Crystal & Symmetry & System & Theory & Result & experiment \\
\hline
orthorhombic tridymite (SiO2) & C2221 & -0.8% uniaxial strain along [100] & PBEsol & lowest q = 0 optical phonon frequency ν$_{opt}$ (minus sign if imaginary) 48.32 cm^-1 & - \\
orthorhombic KNbO$_{3}$ & Amm2, orthorhombic & shear strain of +3.38% between the [001] and [100] directions & PBEsol & lowest q = 0 optical phonon frequency ν$_{opt}$ (minus sign if imaginary) 147.7 cm^-1; average high-frequency dielectric constant 5.479; directionally averaged long-wavelength refractive index 2.341 & unstrained KNbO3 (Amm2): electronic permittivity = 4.69, refractive index = 2.33 (at 633 nm) \\
orthorhombic BaSrCdF$_{6}$ & Imm2, orthorhombic & - & PBEsol & lowest q = 0 optical phonon frequency ν$_{opt}$ (minus sign if imaginary) 72.28 cm^-1; average high-frequency dielectric constant 2.531; directionally averaged long-wavelength refractive index 1.591 & - \\
orthorhombic PdSi$_{2}$ & Pnnm, orthorhombic & - & MACE-MPA-0 (machine-learned potential) & lowest q = 0 optical phonon frequency ν$_{opt}$ (minus sign if imaginary) 73.19 cm^-1 & - \\
trigonal SnGe & P3m1, trigonal & external pressure of 3 GPa & PET-OMat-S (machine-learned potential) & lowest q = 0 optical phonon frequency ν$_{opt}$ (minus sign if imaginary) 29.90 cm^-1 & - \\
tetragonal Tl$_{2}$ZnF$_{4}$ & I4/mmm, tetragonal & - & PBEsol & lowest q = 0 optical phonon frequency ν$_{opt}$ (minus sign if imaginary) 32.96 cm^-1; average high-frequency dielectric constant 3.663; directionally averaged long-wavelength refractive index 1.914; extraordinary minus ordinary refractive index -0.007 & - \\
tetragonal Na$_{2}$CsNbO$_{4}$ & I$\bar{4}$2m, tetragonal & under biaxial strain of -2% in the (001) plane & r2SCAN+D3(BJ) & lowest q = 0 optical phonon frequency ν$_{opt}$ (minus sign if imaginary) 90.95 cm^-1; average high-frequency dielectric constant 2.889; directionally averaged long-wavelength refractive index 1.700; extraordinary minus ordinary refractive index 0.013 & - \\
ZnIn2Se4 & P-42m & +1% biaxial strain in the (001) plane & PET-OMat-S (machine-learned potential) & lowest q = 0 optical phonon frequency ν$_{opt}$ (minus sign if imaginary) 57.25 cm^-1 & - \\